First-principles data

At the PET-OMat-S (machine-learned potential) level, Au2VZr5 (space group P-4m2) (remark: not the ground state; without LO-TO splitting) shows a maximum zone-center phonon frequency (no LO-TO splitting) of 241 1/cm.
At the PBEsol level, Ba2O6SbTl (space group I4/m) shows a ρ of 7.809 g/cc, an avg. NN distance r_NN of 2.171 Å, a cell length a of 5.886 Å, a unit-cell parameter c of 8.553 Å and an average nearest-neighbor distance at the 6-coordinate Sb site of 2.002 Å.
At the r2SCAN level, In3Ru (space group P4_2/mnm) ([110] axis strained by +2.4%, remaining dimensions unchanged) shows a computed direct gap E_g,dir of 0.635 eV.
At the PET-OMat-S (machine-learned potential) level, Ni2AgSn2 (space group P3m1) shows an E_form of -0.1 eV/atom.
According to vdW-DF3-opt1, Hf5BN4 (space group I4/m) has an average DOS within approximately ±0.2 eV of the Fermi level of 0.256 states/eV per atom.
According to HSE06, AgPd2Pt (space group P4/mmm) (using the MgPtPd2 cell parameters) has a computed bandgap of 0.0 eV.
According to PBEsol, AgCu5 (space group P4/mmm) (at 10 GPa) has a lowest optical-branch frequency at the BZ center (negative for an imaginary mode) of 93.17 1/cm.
At the HSEsol level, Si2SnGe (space group Cc) (-2% uniaxial strain along [001]) shows a lowest optical-branch frequency at the BZ center (negative for an imaginary mode) of 77.13 1/cm.
According to GAM, AgCuAl2Te4 (space group I-42m) has a C33 of 52.12 GPa, a C44 of 23.12 GPa, a VRH Poisson's ratio of 0.286, a longitudinal wave speed c_L in a polycrystal of 3.548 km/s, a S-wave velocity of the polycrystalline material of 1.942 km/s and a θ_D from the mean sound velocity of 204.4 K.
According to r2SCAN, InScSe2 (space group P6_3/mmc) has a harmonic average of the effective mass of holes over crystal directions of 0.217 m_0.
According to BEEF-vdW, Cd2S3SeZn2 (space group Cmm2) (+2.4% axial strain in the [010] direction) has a total energy per atom referenced to zero strain of 2.303 meV per atom and a uniaxial stress σ (positive in tension) of 1.365 GPa.
At the PBEsol level, Br6CaRbSb (space group P312) shows a computed bandgap of 3.0 eV.
At the HSE06 level, Cu2Eu3Mg2P4 (space group P-3m1) shows a magnetization M of 1.9 μB/atom.
At the PBEsol level, AlBInSb3 (space group P3m1) shows a lowest optical-branch frequency at the BZ center (negative for an imaginary mode) of 33.20 1/cm.
According to HSE06, Cu2GeMgTe4 (space group I-42m) (at p = 2 GPa) has a computed bandgap of 1.0 eV.
At the PBEsol level, NaRuF6 (space group R-3) (-0.5% biaxial strain in the (0001) plane) (remark: doubtful: it relaxed to a cell whose proportions differ from the given one's by over 8%; without LO-TO splitting) shows a maximum zone-center phonon frequency (no LO-TO splitting) of 652 1/cm.